First-principles data

## monoclinic NaW3Te3 in C2/m, No. 12
r2SCAN+rVV10 results
formation energy: -0.26 eV per atom